Calculated properties

optB88-vdW//rev-vdW-DF2 run on formation of MoN* and HF* from Mo(HF)N* on the Mo/N-terminated (001) facet of β-phase Mo2N (remark: this method puts whole depositions too far uphill) finished: reaction energy for separately adsorbed reactants and products = 0.24 eV
ωB97M-V//ωB97X-D3(BJ) run on cleavage of free WHF4⁺ into WF4 and H with the charge retained on the H fragment (remark: not checked against measurements) finished: D(0 K) = 6.68 eV
r2SCAN run on heavily scandium-doped ZnO (P63mc, 2.78% of the zinc replaced, 1.2×10²¹ dopant atoms/cm³), periodic array of neutral dopants, at the undoped r2SCAN lattice, no spin-orbit coupling (remark: the same calculation in HSE06 missed its lab check) finished: calculated Δ(EC − EV) of the pristine host with the same density n of jellium-compensated electrons = -0.025 eV, increase in the absorption threshold energy on adding the same number of electrons to the undoped host in jellium = 1.335 eV, electron optical mass in the jellium-doped pure host at equal carrier density = 0.469 mₑ, intraband plasma frequency of the pure host at equal electron doping with a homogeneous neutralizing background = 1.86 eV
ωB97M-V//ωB97X-D3(BJ) run on gaseous Si2, name: disilicon finished: proportion of Si 3p character in the vertically ionised molecular orbital = 78 %, proportion of Si 3s character in the vertically ionised molecular orbital = 15 %, fraction of the vertically ionized orbital outside the occupied free-atom shells = 8 %, hole-orbital RMS radius (vertical ionisation) = 2.1 Å